Simulation summary

Crystal & System & Functional & Remark & Change in electrostatic potential difference across the slab (vacuum above minus vacuum below) [mV] & Switchable 2D polarisation (half the magnitude of the change in vertical dipole per unit area) [pC/m] \\
\hline
untwisted (0°) bilayer InSe under in-plane interlayer translation from AbbA BccB to AbbA CaaC & under a vertical pressure of 8 GPa, sites lettered from the bottom, anions in capitals & HSE06-D3(BJ) on r2SCAN+rVV10 geometries & not checked against measurements; rough at this method's coarser settings & -12.2 & 0.054 \\
a bilayer of α-In2Se3 (fourfold side up) on α-In2Se3 (fourfold side down) sliding from AbBcA BaCcB to AbBcA CbAaC stacking & at +2% biaxial strain, sites lettered from the bottom, anions in capitals & HSE06-D3(BJ) on r2SCAN+rVV10 geometries & not checked against measurements & -21.1 & 0.094 \\